Computed values

* rutile titanium dioxide, Ru dopant on a Ti site (RuTi), charge -1, spin 1/2, about D2h symmetry, nucleus: O with 3 Ti at 1.93 to 2.01 Å, 4.08 Å from the atom with the most spin, mean of 8 alike: r2SCAN on HSE06 geometries quadrupole coupling eQVzz/h of ¹⁷O 1.39 MHz, net spin on the atom (in its Voronoi cell) 0.002 electrons
* hafnon (hafnium silicate), Si vacancy (VSi), charge +2, spin 2, about Cs symmetry, nucleus: O with 1 Si at 1.63 Å and 2 Hf at 2.13 to 2.32 Å, 2.2 Å from the atom with the most spin: HSE06 hybrid DFT (remark: a lower, rearranged state exists; the state is in doubt; the sign means little, as η is near 1) quadrupole coupling eQVzz/h of ¹⁷O 3.91 MHz, field-gradient asymmetry η 0.99